{"compound": "CrF3(01-12) at its fivefold site", "system": "reaction Cr* + 3 F* + 2 Hhfac(g) → Cr vacancy + CrF(hfac)2(g) + 2 HF(g) at a top Cr atom (originally bonded to 5 F), simulation cell with a 1.27 nm² cross-section parallel to the surface", "method": "RPBE//r2SCAN+rVV10", "remark": "r2SCAN+rVV10 missed its lab check on which materials etch; includes a rearrangement of the surface", "overall reaction energy per atom removed [eV]": 2.38}
{"compound": "F-terminated α-Al2O3(0001) (10.2 F/nm²)", "system": "reaction Al* + 3 F* + N2H4(g) → Al vacancy + AlF3(N2H4)(g) at a top Al atom (originally bonded to 3 F and 3 O), rebuilt surface structure, A_cell = 1.37 nm²", "method": "RPBE//r2SCAN+rVV10", "remark": "not checked against measurements; the surface has many rebuilt forms, and lower ones may exist", "overall reaction energy per atom removed [eV]": 1.32}
{"compound": "rutile-structured SnO2(110) after surface fluorination to 9.3 F/nm²", "system": "reaction Sn* + 4 F* + 3 CH3SH(g) → Sn vacancy + SnF(SCH3)3(g) + 3 HF(g) at a top Sn atom (originally bonded to 5 O and 1 F), simulation cell with a 1.29 nm² cross-section parallel to the surface", "method": "RPBE//r2SCAN+rVV10", "remark": "r2SCAN+rVV10 missed its lab check on which materials etch; sensitive to the slab's thickness", "overall reaction energy per atom removed [eV]": 2.24}
{"compound": "amorphous form of AlF3", "system": "reaction Al* + 3 F* + pyridine(g) → Al vacancy + AlF3(py)(g) (py = pyridine) at a top Al atom (originally bonded to 5 F), simulation cell with a 1.39 nm² cross-section parallel to the surface", "method": "ωB97M-V//r2SCAN+rVV10", "remark": "not checked against measurements; one site of one small amorphous model", "overall reaction energy per atom removed [eV]": 2.27}